Computed values

hexagonal BN [P-6m2, no. 187]
functional: rVV10
bulk modulus B0: 136 GPa
measured: BN (c-BN, F-43m): bulk modulus 398.6 GPa